DFT results

pyrargyrite Ag3SbS3 in R3c | DFT (LDA) (remark: doubtful: it includes the strain energy of another functional's geometry) | ΔEf -0.16 eV atom⁻¹ [experimental value: formation enthalpy -141 kJ/mol (298 K, EMF)]
Bi1 La1 Ni2 Si1 in I4mm | RPBE (remark: doubtful: it includes the strain energy of another functional's geometry) | ΔEf -0.45 eV atom⁻¹